Formula; Symmetry; System; Method; Remark; Result; experiment
γ-N3Nb4; I4/mmm, no. 139; Sc_Nb (4-fold site), 1 of 20 replaced; N12; doubtful: it includes the strain energy of another functional's geometry; ΔE_sub -0.6 eV; -
TaWMo2C4; P3m1; (11-20) surface, 4.4 Å film; r²SCAN+SOC; -; density of states within about 0.2 eV of the Fermi energy 0.551 states/eV per atom; -
As3Ga7P4; Cm, no. 8; -; DFT (r2SCAN); -; "cell length a 6.787 Å; lattice parameter b 3.918 Å; c-axis length 22.52 Å"; -
BaSb2Zn2; -; thin film exposing the (100) face, with a thickness of about 13 Å, orientation given in the ordered crystal's own axes; DFT (r2SCAN); -; density of states within about 0.2 eV of the Fermi energy 0.336 states/eV per atom; -
AlNNbTi; P-6m2, no. 187; V_Ti[0], 32-atom supercell; DFT (LDA); -; density of states within about 0.4 eV of the Fermi energy 0.461 states/eV per atom; -
Pd5V3; Cmmm, no. 65; -; r²SCAN+D3(BJ); doubtful: the cells may be in different spin or electronic states, so their differences needn't come from the stated change; density of states within about 0.4 eV of the Fermi energy 1.038 states/eV per atom; -
Y2Sc8AlGaN12; Cm; -; hybrid DFT (HSE06); -; formation energy -1.8 eV atom⁻¹; -
HfO6PbSr2; P21/c, no. 14; -; hybrid DFT (HSE06); -; atomic volume 14 Å^3/atom; -
TaMo3Ge4Si4; Pm; -; DFT (r2SCAN); -; density of states within about 0.4 eV of the Fermi energy 0.202 states/eV per atom; -
Ge6MoNb2; C222, no. 21; -; hybrid DFT (HSE06); -; calculated energy band gap 0.0 eV; -
(010) ordered Sn0.25Ge0.75 surface; Pmm2, no. 25; slab thickness 13.7 Å, H-passivated; DFT (r2SCAN); -; "film thickness t between the outermost non-hydrogen atom centers 11.04 Å; shortest distance between non-H atoms 2.431 Å"; -
Ga2In2PSb3; P3m1, no. 156; P_i[0], 32-atom supercell; DFT (LDA); -; calculated HOMO-LUMO gap 0.000 eV; -
Br4Cl2H2K7Rb; Cm, no. 8; -; DFT (PBEsol); -; formation energy -1.5 eV atom⁻¹; -
In5PdZr; P4/mmm, no. 123; Ni_Pd, 1 of 4 replaced; PET-OMat-S (machine-learned potential); -; ΔE_sub 0.7 eV; -
D03-ordered AlFe3; -; -; DFT (r2SCAN); -; cell length a 5.786 Å; a = 5.78 Å (DO3, quoted for 25-35 at.% Al)
Cr2Ta2C3; C2/m; (001) surface, 9.7 Å film; hybrid DFT (HSE06); doubtful: it includes the strain energy of another functional's geometry; surface energy σ 1.5 J m-2; -